Formula; Symmetry; System; Theory; Remark; Result
monoclinic ZrO2; P21/c; Cl on O's site next to Ta on Zr's site; hybrid DFT (HSE06); -; "metastable transition level above valence band (+4/+3) 0.67 eV; metastable transition level below conduction band (+4/+3) 4.53 eV; metastable transition level above valence band (+3/+2) 0.13 eV; metastable transition level below conduction band (+3/+2) 5.08 eV; metastable transition level above valence band (0/-1) 5.05 eV; metastable transition level below conduction band (0/-1) 0.16 eV"
monoclinic HfO2; P21/c; Si on Hf's site next to interstitial O; hybrid DFT (HSE06); "some electrons of Si_Hf–O_i(-4) may be the host's own; Si_Hf–O_i(-4) may not be converged"; "metastable transition level above valence band (-3/-4) 5.23 eV; metastable transition level below conduction band (-3/-4) 0.45 eV"
HfZrO4; Pc; Mg on Hf's site next to Sc on Hf's site, an ordered alloy; hybrid DFT (HSE06); -; "metastable transition level above valence band (-1/-2) 1.95 eV; metastable transition level below conduction band (-1/-2) 3.63 eV; metastable transition level above valence band (-2/-3) 1.38 eV; metastable transition level below conduction band (-2/-3) 4.21 eV"
corundum (Al2O3); -; vacancy–carbon defect pair (Vac_O–C_Al); DFT (r2SCAN); "C_Al–v_O(-1) can rearrange into a lower defect; C_Al–v_O can rearrange into a lower defect"; metastable transition level above valence band (0/-1) 3.53 eV
α-quartz SiO2; -; oxygen–sulfur defect pair (O_i–S_O); DFT (r2SCAN); -; "metastable transition level above valence band (0/-1) 4.49 eV; metastable transition level above valence band (-1/-2) 4.11 eV"
GaN; -; vacancy–lithium defect pair (Vac_N–Li_Ga); hybrid DFT (HSE06); -; "metastable transition level above valence band (+1/0) 1.38 eV; metastable transition level below conduction band (+1/0) 1.82 eV; metastable transition level above valence band (0/-1) 1.20 eV; metastable transition level below conduction band (0/-1) 2.00 eV"
beta-Ga2O3; C2/m, monoclinic; sulfur–fluorine defect pair (S_O–F_O); DFT (r2SCAN); -; "metastable transition level above valence band (+4/+3) -0.44 eV; metastable transition level above valence band (+3/+2) 0.66 eV; metastable transition level above valence band (+2/+1) -0.01 eV"